First-principles data

DFT (LDA) gives 1T-NbTe2 [P-3m1] a density of states within about 0.4 eV of the Fermi level of 0.623 states/eV per atom.
DFT-PBEsol gives Mg4S5O3 [#146] a bulk modulus of 80 GPa.
PET-MAD-S 1.6 (machine-learned potential) predicts that GaAl3As2Sb2 [P-4m2] (remark: without LO-TO splitting) has a highest zone-center phonon frequency of 365 cm⁻¹.
DFT-r2SCAN gives SrPtO3 [Imma] (+2% biaxial strain in the (100) plane, other dimensions held) a lowest optical phonon at the zone centre (negative if imaginary) of 94.26 cm⁻¹.
PET-MAD-S 1.6 (machine-learned potential) gives GaB3N4 [#6] a volume of 7.8 Å³ per atom.
DFT-HSE06 gives HfNi5 [#65] a volume of 11.9 Å³ per atom.
PET-OMat-S (machine-learned potential) gives IrAgCu2 [#123] (remark: without LO-TO splitting) a highest zone-center phonon frequency of 218 cm⁻¹.
DFT-HSE06 gives In3AlSb2As2 [#5] a calculated band gap of 0.76 eV.
TM predicts that SrCa2Cu [P4mm] (remark: doubtful: it includes the strain energy of another functional's geometry) has a formation energy of 0.09 eV per atom.
DFT-HSE06 predicts that BeZn3Te4 [#115] (+2.4% (100) biaxial strain, out-of-plane dimension fixed) has a calculated smallest direct gap of 2.284 eV.
PET-OMat-S (machine-learned potential) gives Sr3Ca3Pt3Ag2Au [#5] a volume of 26.9 Å³ per atom.
DFT-HSE06 gives Ba2Mg3CdSb4 [#21] a calculated band gap of 0.63 eV.
HSEsol+SOC predicts that CsCd2 [Imma] has a density of states within about 0.2 eV of the Fermi level of 0.595 states/eV per atom.
DFT-PBEsol predicts that YRuPO [#129] has a bulk modulus of 123 GPa.
WC predicts that La4Zn3Ga [#166] has a density of states within about 0.2 eV of the Fermi level of 1.088 states/eV per atom.
DFT-HSE06 gives Na2ScAsS4 [#10] a mean electron effective mass of 0.29 electron masses.
DFT-HSE06 predicts that LaRhCo2 [#166] has a net magnetic moment of 1.03 μB per atom.
MACE-MPA-0 (machine-learned potential) predicts that NbNi5 [#65] has a shear modulus (Hill average) of 95.58 GPa, a Young's modulus (Hill average) of 249.1 GPa, a Poisson's ratio (Hill average) of 0.303, a longitudinal speed of sound in a polycrystal of 6.156 km/s, a transverse speed of sound in a polycrystal of 3.273 km/s and an elastic Debye temperature of 475.8 K.
r²SCAN+rVV10 predicts that Zr3Se4TeS [#8] has a hole mass (harmonic mean over directions) of 0.275 m_e.
DFT-HSE06 predicts that RbK2I3 [#164] has a calculated smallest direct gap of 4.830 eV.
DFT-r2SCAN predicts that Ag8TeSe3 [#1] has a mean distance from Se to its 6 nearest neighbours of 2.741 Å.
RPA@r²SCAN gives AlBNSb [#25] a formation energy of -0.02 eV per atom.
DFT (LDA) gives CaMgSe2 [R3m] a hole mass (harmonic mean over directions) of 0.351 m_e.
rev-vdW-DF2 gives SrPtGa2 [#166] a density of states within about 0.2 eV of the Fermi level of 0.772 states/eV per atom and a mean Fermi velocity of 4.396 10⁵ m/s.